Calculated properties

r2SCAN+rVV10 run on In monomer on W(100) (remark: this method missed its lab check on barriers; the program warned about an electronic state; the slab's magnetism may be an artefact) finished: hopping diffusion barrier in the easiest direction = 0.835 eV
r2SCAN+rVV10 run on a single Pt adatom on Cu(110) under 3% of biaxial tension (remark: not checked against measurements; the adatom is metastable, as it's lower once it enters or rearranges the surface) finished: hopping diffusion barrier in the easiest direction = 0.484 eV, hopping diffusion barrier in the second easiest direction = 1.893 eV, barrier for exchange with a surface atom = 0.382 eV
DFT (PBEsol) run on isolated Co adatom on Ir(111) under 1.5% biaxial compressive strain (remark: not checked against measurements) finished: hopping diffusion barrier in the easiest direction = 0.240 eV
r2SCAN+rVV10 run on isolated manganese adatom on the (111) surface of rhodium subjected to 3% tensile biaxial strain (remark: not checked against measurements; the slab's magnetism may be an artefact) finished: hopping diffusion barrier in the easiest direction = 0.127 eV
r2SCAN+rVV10 run on a single Sn adatom on Mo(211) (remark: this method missed its lab check on barriers; the slab's magnetism may be an artefact) finished: hopping diffusion barrier in the easiest direction = 0.399 eV, hopping diffusion barrier in the second easiest direction = 1.696 eV, barrier for exchange with a surface atom = 1.743 eV
RPBE run on Cr monomer on Al(100) (remark: the same calculation in r2SCAN+rVV10 missed its lab check on barriers) finished: hopping diffusion barrier in the easiest direction = 0.661 eV, barrier for exchange with a surface atom = 0.198 eV
r2SCAN+rVV10 run on Fe monomer on Au(111) (remark: this method missed its lab check on barriers) finished: hopping diffusion barrier in the easiest direction = 0.119 eV